wurtzite AlN with 16.7% In on the cation sublattice, the In atoms filling neighboring basal planes in turn, stress-free, Al40In8N48 cell, uniform polarization reversal through the layered hexagonal structure by r2SCAN (remark: not checked against measurements) → polarization reversal barrier 331.5 meV per formula unit, ΔE(reversed − initial), same dopant site occupancy 0.1 meV per formula unit, spontaneous polarization P_s (half the switched charge along c) 132.3 μC cm⁻²
polar orthorhombic (Pca21) Hf0.5Zr0.5O2 with La on 3.12% of the cation sites, Al on 3.12% of the cation sites and compensating vacancies on 1.56% of the O sites, stress-free, one quasi-random Hf15Zr15LaAlO63 cell, lowest unconstrained path found for polarization reversal in 32 formula units by r2SCAN (remark: not checked against measurements) → polarization reversal barrier 27.1 meV per formula unit
wurtzite-structure AlN with 25% of its cation sites occupied by Cr, stress-free, one quasi-random Al36Cr12N48 cell, uniform polarization reversal through the layered hexagonal structure by r2SCAN (remark: not checked against measurements; a structure has almost no gap, so the k-mesh may be too coarse; an electronic state is unsure) → polarization reversal barrier 83.3 meV per formula unit, ΔE(reversed − initial), same dopant site occupancy 0.1 meV per formula unit
Al–Y co-doped polar o-phase ZrO2 (Pca2_1) with Al on 3.12% and Y on 3.12% of cation sites, compensated by vacancies on 1.56% of O sites, stress-free, one quasi-random Zr30AlYO63 cell, lowest unconstrained path found for polarization reversal in 32 formula units by HSE06 on r2SCAN+rVV10 geometries (remark: not checked against measurements) → polarization reversal barrier 15.3 meV per formula unit